First-principles data

| formula | system | method | remark | result |
|---|---|---|---|---|
| cluster of 6 Rh atoms on Si(111) with each top Si atom bonded to one CH$_3$ | lowest form found, unreacted with the surface | rev-vdW-DF2 | the same calculation in r2SCAN+rVV10 missed its lab check; may include a change of the surface itself; rests on an intact structure that is metastable against reacting with the surface | E/atom above the bulk metal 2.57 eV; binding energy per atom relative to free atoms (positive = bound) 3.54 eV; splitting energy into 4-atom + 2-atom adsorbed clusters 4.01 eV; splitting energy into 3-atom + 3-atom adsorbed clusters 4.27 eV |
| 2-atom tungsten cluster on the α-cristobalite SiO$_2$(101) surface functionalized with 4.9 NH$_2$ groups per nm² | lowest form found, unreacted with the surface | rev-vdW-DF2 | the same calculation in r2SCAN+rVV10 missed its lab check; rests on an intact structure that is metastable against reacting with the surface; the surface is metastable, as it has a lower form | E/atom above the bulk metal 5.19 eV; binding energy per atom relative to free atoms (positive = bound) 3.54 eV |
| cluster of 2 Au atoms on freestanding single-layer MoS$_2$ with one S vacancy per 16 top-layer S sites | lowest form found, unreacted with the surface | r2SCAN+rVV10 | this method missed its lab check | E/atom above the bulk metal 0.98 eV; binding energy per atom relative to free atoms (positive = bound) 2.83 eV |